We ran r2SCAN meta-GGA on a Zn atom (bonded to 3 O and 1 H; to 4 O without the defect; 1.74 Å from the defect) at an O vacancy holding one H (charge +1; as H on metal; the missing O was bonded to 1 Ga and 2 Zn; nearest metals Ga at 1.9 Å, Zn at 2.1 Å, Zn at 2.2 Å, Zn at 3.0 Å and Ga at 3.0 Å) in amorphous InGaZnO4 of low density (5.24 g/cm³) (remark: not checked against measurements; a learned potential made the glass; includes a lasting rearrangement of the glass; without the cell's charged background, about 0.2 eV higher per unit of positive charge; with the core hole its sign may differ) and found that its Zn 1s XPS binding energy shift (initial-state approximation) referenced to the mean of all Zn sites in the defect-free film is 0.92 eV and its initial-state Zn 1s core-level shift (CLS) from the same atom's binding energy in the pristine structure is 0.82 eV.